Computed values

According to r2SCAN+rVV10, the point defect K_{Ca} in scheelite-type calcium molybdate (site fraction 1/4) has a cell spin magnetic moment of 1 Bohr magnetons and a max. atomic spin moment ms of 0.135 Bohr magnetons. According to r2SCAN meta-GGA, the point defect Hf_{In} in copper indium telluride [I-42d] (site fraction 1/8) has a cell spin magnetic moment of 0.926 Bohr magnetons and a max. atomic spin moment ms of 0.422 Bohr magnetons. At the DFT (PBEsol) level, F substituting for O (site 2 of 4) in Ba2MnO3 [C2/c] (1 in 12) (remark: not the ground state) shows a cell spin magnetic moment of 19 Bohr magnetons and a max. atomic spin moment ms of 3.776 Bohr magnetons. According to PBEsol+SOC, the point defect Ge_{In} in hexagonal gadolinium indate (site fraction 1/6) (remark: doubtful) has a cell spin magnetic moment of 41.66 Bohr magnetons, a max. atomic spin moment ms of 6.733 Bohr magnetons and a maximum absolute site-resolved orbital moment m_orb of 0.025 Bohr magnetons. At the DFT-LDA level, the point defect B_{C} (site 1 of 4) in pentafluorophenylsilver [Cmcm] (with 8.33% boron) (remark: doubtful) shows a cell spin magnetic moment of 0.439 Bohr magnetons and a max. atomic spin moment ms of 0.082 Bohr magnetons. According to r2SCAN meta-GGA, the neutral point defect Si_{i} in Ba3 Fe3 O14 Si2 Ta1 [P321] (46 atoms per supercell) (remark: not the ground state) has a cell spin magnetic moment of 26 Bohr magnetons and a max. atomic spin moment ms of 3.642 Bohr magnetons. At the mBEEF level, the neutral point defect Sr_{La} (site 1 of 2) in La2 O6 Sr1 Zr1 [R3] (70 atoms per supercell) shows a cell spin magnetic moment of 0.999 Bohr magnetons and a max. atomic spin moment ms of 0.077 Bohr magnetons. According to optB88-vdW, the point defect Mg_{Mn} in F6 Mn1 Ni1 [R-3] (site fraction 1/4) has a cell spin magnetic moment of 15 Bohr magnetons and a max. atomic spin moment ms of 2.731 Bohr magnetons. At the AM05 level, the point defect Pd_{Mg} in magnesium aluminate [I41/amd] (site fraction 1/4) shows a cell spin magnetic moment of 2 Bohr magnetons and a max. atomic spin moment ms of 1.009 Bohr magnetons. At the r2SCAN+D3(BJ) level, Bi substituting for Sn in Cu2ZnSnS4 [I-4] (1 in 5) shows a cell spin magnetic moment of 0.925 Bohr magnetons and a max. atomic spin moment ms of 0.074 Bohr magnetons. According to revPBE0, the point defect Zr_{Zn} in hexagonal zinc selenide (site fraction 1/24) (remark: doubtful) has a cell spin magnetic moment of 2 Bohr magnetons. According to r2SCAN+rVV10, Ag substituting for Rh in VRh2Ga [I4/mmm] (1 in 16) (remark: doubtful) has a cell spin magnetic moment of 7.199 Bohr magnetons. At the optB88-vdW level, the point defect Sn_{As} (6-fold site) in As2 Cd1 Sr2 [Cmc21] (site fraction 1/12) (remark: doubtful: the moment doesn't fit the electron count, so bands are partly filled on this k-mesh) shows a cell spin magnetic moment of 0.665 Bohr magnetons and a max. atomic spin moment ms of 0.217 Bohr magnetons. According to DFT (PBEsol), the neutral point defect V_{Ba} in Ba1 In1 O5 Ta1 [C2/c] (32 atoms per supercell) has a cell spin magnetic moment of 2 Bohr magnetons and a max. atomic spin moment ms of 0.407 Bohr magnetons. At the r2SCAN+D4 level, a neutral Cu-on-Te antisite in Rb2Cu2STe [Amm2] (36-atom cell) shows a cell spin magnetic moment of 1 Bohr magnetons and a max. atomic spin moment ms of 0.110 Bohr magnetons. According to DFT (PBEsol), the point defect Mg_{Si} in hafnium silicate [I41/amd] (site fraction 1/6) has a cell spin magnetic moment of 1.999 Bohr magnetons and a max. atomic spin moment ms of 0.251 Bohr magnetons.